monoclinic Li2Pt7Pd7 (C2, no. 5), +0.5% (001) biaxial strain
functional: PBEsol
volume per atom: 14.4 Å3/atom